optB88-vdW gives vanadium digermanide (P6_222) a density of states N(E) averaged over approximately EF ± 0.4 eV of 0.533 states/eV per atom.